r2SCAN+rVV10 predicts that Fe at the Cu position (Fe$_\text{Cu}$) in orthorhombic CuInCrS$_4$ (Imma) (substituted fraction x = 1/4) has a ΔE$_{sub}$ of -0.91 eV.
rVV10 predicts that a neutral Zr vacancy in ZrMoS2Te2 (P3m1) (24-atom cell, from the pure elements) has an E$_f$ of 3.25 eV.
r2SCAN meta-GGA gives a neutral Ru vacancy (next to 3 Mo, 8 Ru and 1 W) in WMo3Ru12 (P-6m2) (48-atom cell) a DOS near E$_F$ (about ±0.4 eV) of 0.960 states/eV per atom.
rSCAN gives orthorhombic BaInAgSSe$_2$ (Cmcm) an average electron effective mass of 0.14 m_0.
DFT-LDA gives a (10-10)-oriented hexagonal CaCuAs surface (P-62m) (t$_{film}$ = 5.8 Å) (remark: doubtful) a work function φ of 2.87 eV.
r2SCAN meta-GGA predicts that Zn at the Ge position (Zn$_\text{Ge}$) in cubic Fe$_3$Ge (Fm-3m) (substituted fraction x = 1/8) has a DOS near E$_F$ (about ±0.4 eV) of 0.780 states/eV per atom, a spin polarization around the Fermi energy of -52.70 %, a total magnetic moment per cell of 58.2 Bohr magnetons and a largest local spin magnetic moment μ$_{spin}$ of 2.697 Bohr magnetons.
OFR2 predicts that cubic Mg$_2$VO$_4$ (Fd-3m) has a DOS near E$_F$ (about ±0.4 eV) of 0.366 states/eV per atom, a spin polarization around the Fermi energy of 100 % and a largest local spin magnetic moment μ$_{spin}$ of 0.979 Bohr magnetons.
DFT-LDA predicts that YNi3AlTl (Imma) (remark: doubtful: it includes the strain energy of another functional's geometry) has an enthalpy of mixing ΔH$_{mix}$ from the Cmmm end members YNi$_3$Al$_2$ and YNi$_3$Tl$_2$ of 2.624 meV/atom.
r2SCAN meta-GGA gives Ti at the Ga position (Ti$_\text{Ga}$) (site 1 of 2) in triclinic MnGa$_2$S$_3$Te (P1) (substituted fraction x = 1/10) a total magnetic moment per cell of 26 Bohr magnetons and a largest local spin magnetic moment μ$_{spin}$ of 4.361 Bohr magnetons.
DFT (PBEsol) gives the (110) surface of Cr4Rh4Ni5 (I4/m) (19.4 Å film) (remark: doubtful) a calculated band gap of 0.00 eV.
DFT (PBEsol) predicts that orthorhombic Sc$_4$Li$_2$AlGa$_3$ (Amm2) has an average volume per atom of 19.0 Å³/atom.
HSE06 hybrid DFT predicts that Sb at the Te position (Sb$_\text{Te}$) in tetragonal KTlTe$_2$ (I4/mcm) (substituted fraction x = 1/16) has a ΔE$_{sub}$ of 1.53 eV.
HSE06 hybrid DFT gives a (110)-oriented rock salt scandium monoselenide surface (Fm-3m) (t$_{film}$ = 21.0 Å) (remark: doubtful: it includes the strain energy of another functional's geometry) a surface energy γ of 0.80 J/m^2.
DFT-LDA gives tetragonal Au$_5$Ag$_4$Al (P4/mmm) a DOS near E$_F$ (about ±0.2 eV) of 0.267 states/eV per atom.
AM05 gives rhombohedral tungsten diboride (R-3m) a DOS near E$_F$ (about ±0.4 eV) of 0.161 states/eV per atom.
WC predicts that Ru6Al4SiGe (C2/m) (remark: doubtful: it includes the strain energy of another functional's geometry) has an enthalpy of mixing ΔH$_{mix}$ from the Cmmm end members Ru$_3$Al$_2$Si and Ru$_3$Al$_2$Ge of 2.648 meV/atom.
DFT (PBEsol) predicts that P at the O position (P$_\text{O}$) (next to 1 Ti and 3 Zn) in ordered inverse spinel zinc orthotitanate (substituted fraction x = 1/16) has a ΔE$_{sub}$ of 5.56 eV.
DFT (PBEsol) predicts that the (010) surface of SrZrPdTe3 (P21/m) (6.2 Å film) has a surface energy γ of 0.76 J/m^2.
mBEEF gives Tl at the Ga position (Tl$_\text{Ga}$) in triclinic VGa$_2$Al$_8$ (P-1) (substituted fraction x = 1/6) a DOS near E$_F$ (about ±0.4 eV) of 0.413 states/eV per atom.
PET-OMAD-S (machine-learned potential) predicts that V3SiC (Pnma) has a bulk modulus B$_0$ of 211 GPa.
r2SCAN meta-GGA gives a (001)-oriented orthorhombic LaIrAl$_2$ surface (Cmcm) (t$_{film}$ = 14.6 Å) a work function φ of 3.82 eV.
r2SCANh gives monoclinic Ag$_2$Cd$_4$Tl$_2$S$_7$Cl (Cm) (close dopant pair) (remark: doubtful) a calculated widest gap in the density of states around E$_F$ of 0.908 eV.
BEEF-vdW gives orthorhombic NbNi$_4$ (Imma) (remark: doubtful: it includes the strain energy of another functional's geometry) an E$_f$ of -0.18 eV/atom.
DFT-LDA predicts that hexagonal PuIr$_3$B$_2$ (P6/mmm) has a DOS near E$_F$ (about ±0.4 eV) of 1.082 states/eV per atom, a spin polarization around the Fermi energy of 78.65 % and a largest local spin magnetic moment μ$_{spin}$ of 4.774 Bohr magnetons.